{"compound": "C13H12ClN3O3S", "space_group": "P-1, triclinic", "method": "r²SCAN+rVV10", "H–N nearest-neighbor distance [Å]": 1.02, "C–H nearest-neighbor distance [Å]": 1.08, "C–O nearest-neighbor distance [Å]": 1.22, "C–N nearest-neighbor distance [Å]": 1.33, "C–C nearest-neighbor distance [Å]": 1.38, "O–S nearest-neighbor distance [Å]": 1.43}
{"compound": "cesium tungsten chloride CsW3Cl9", "space_group": "P-3, trigonal", "method": "r²SCAN+U+rVV10", "W–Cl nearest-neighbor distance [Å]": 2.41, "Cs–Cl nearest-neighbor distance [Å]": 3.50}
{"compound": "barium strontium calcium sulfide Ba3SrCa2S6", "space_group": "C2/m, monoclinic", "method": "r²SCAN+rVV10", "Ca–S nearest-neighbor distance [Å]": 2.93, "Sr–S nearest-neighbor distance [Å]": 3.00, "Ba–S nearest-neighbor distance [Å]": 3.10}
{"compound": "intermetallic Sc3ZrAl8", "space_group": "P3m1, trigonal", "method": "r²SCAN", "Al–Al nearest-neighbor distance [Å]": 2.59, "Zr–Al nearest-neighbor distance [Å]": 3.09, "Sc–Al nearest-neighbor distance [Å]": 3.10}